{"compound": "In3Ga2AlP6", "space_group": "P-4m2", "method": "DFT (r2SCAN)", "remark": "without LO-TO splitting", "highest zone-center phonon [cm⁻¹]": 436}
{"compound": "Ca3AlO", "space_group": "Pm-3m", "system": "-0.5% strain applied along the [110] axis", "method": "DFT (LDA)", "remark": "doubtful: the k-mesh, or the interpolation on it, may be too coarse", "volume [Å³ per atom]": 21.4}
{"compound": "La3Y3Au4Zn2", "space_group": "I4/mmm", "method": "DFT (r2SCAN)", "formation energy [eV per atom]": -0.69}
{"compound": "ordered Al0.5In0.5NbO4", "space_group": "Cm", "method": "HSE12s", "calculated band gap [eV]": 5.02}
{"compound": "CdGeN2", "space_group": "R-3m", "method": "r2SCAN+rVV10", "density of states within about 0.2 eV of the Fermi level [states/eV per atom]": 0.144}
{"compound": "ordered CaMgSn0.5Ge0.5", "space_group": "Imma", "method": "MACE-MPA-0 (machine-learned potential)", "formation energy [eV per atom]": -0.54}
{"compound": "AlBr2", "space_group": "C2/m", "method": "DFT (LDA)", "remark": "doubtful: it relaxed to a cell whose proportions differ from the given one's by over 8%", "volume [Å³ per atom]": 29.6}
{"compound": "HfSnSe2Te2", "space_group": "P-3m1", "system": "-1.2% strain applied along the [0001] axis", "method": "r2SCAN+D3(BJ)", "density of states within about 0.2 eV of the Fermi level [states/eV per atom]": 0.134, "energy relative to the unstrained cell [meV/atom]": 0.427, "uniaxial stress, positive in tension [GPa]": -0.392}